First-principles data

According to MACE-MPA-0+D3(BJ) (machine-learned potential), ordered In₀.₁₂₅Ga₀.₃₇₅Al₀.₅N (space group R3m) has an atomic volume of 11.4 Å³/atom. At the r²SCAN level, Nb3Te (space group Pm-3n) shows an atomic volume of 18.3 Å³/atom. At the r²SCAN level, V3NbAl2N2 (space group P3m1) (-3% biaxial strain in the (11-20) plane) shows an atomic volume of 11.7 Å³/atom. According to r²SCAN, Al₅S₆ (space group C2/m) has an atomic volume of 17.3 Å³/atom.